GGA-PBEsol gives SnGeS$_{2}$Se$_{2}$ (#5) a mean distance from the Ge site to its 4 nearest neighbours of 2.654 Å.
r²SCAN gives Zr$_{2}$GeSi$_{2}$ (#15) a mean distance from the Ge site to its 4 nearest neighbours of 2.669 Å.
GGA-PBEsol predicts that Ge3CO8 (C2) has a mean distance from the Ge site to its 4 nearest neighbours of 1.766 Å.
r²SCAN predicts that K$_{2}$CdGeS$_{4}$ (#5) has a mean distance from the Ge site to its 4 nearest neighbours of 2.227 Å.